Calculated properties

- amorphous SiO2 with 4.1×10¹⁴ OH/cm², reaction [CHO2]* + Ru(EtCp)2 → EtCp* + [CHO2]Ru(EtCp) (Ru(EtCp)2 = bis(ethylcyclopentadienyl)ruthenium) at a full inhibitor layer of HCOOH (bound by HCOOH + OH* → CHO2* + H2O; 4.1 per nm²), less one molecule per cell,, 1.45 nm² periodic slab model: optB88-vdW//r2SCAN+rVV10 (remark: not checked against measurements; from a constrained structure, not a true saddle; one patch of a glass that a learned potential made; the constraint may raise the top; the slab has a lower form) apparent activation energy relative to the separated reactants 2.25 eV, activation energy from the adsorbed state 3.28 eV